Computed values

## the gas-phase ion-pair formation e⁻ + MgF2 → MgF⁺ + F⁻ + e⁻
r2SCAN-D4//ωB97X-D3(BJ) results
remark: not checked against measurements
thermochemical threshold energy at 0 K: 10.46 eV